{"compound": "InAl2C", "space_group": "P63/mmc", "system": "pressure: 2 GPa", "method": "DFT-r2SCAN", "change in cell volume [%]": -1.758}
{"compound": "TaFe4Au", "space_group": "F-43m", "method": "DFT-HSE06", "calculated band-gap energy [eV]": 0.00}
{"compound": "Zr2S3Se", "space_group": "C2/m", "method": "r2SCAN+D3(BJ)", "atomic volume [A^3/atom]": 24.0}
{"compound": "In4GaAsSb4", "space_group": "Imm2", "system": "(001) biaxial strain, ε = +1.6%", "method": "DFT-r2SCAN", "avg. in-plane stress (+ = tension) [GPa]": 1.003}
{"compound": "KTlZn2P2", "space_group": "P-3m1", "method": "DFT-r2SCAN", "bulk modulus [GPa]": 45}
{"compound": "FeAg2Cu3Sn6", "space_group": "P3m1", "method": "DFT-PBEsol", "formation energy [eV per atom]": 0.00}
{"compound": "IrPtNi3Al5", "space_group": "P4mm", "method": "PBEsol+DMFT", "calculated band-gap energy [eV]": 0.00}
{"compound": "Pb2Ta2O7", "space_group": "C2/m", "method": "MACE-MPA-0 (machine-learned potential)", "remark": "doubtful: it relaxed to a cell whose proportions differ from the given one's by over 8%; without LO-TO splitting", "ω_max(Γ) [cm⁻¹]": 807}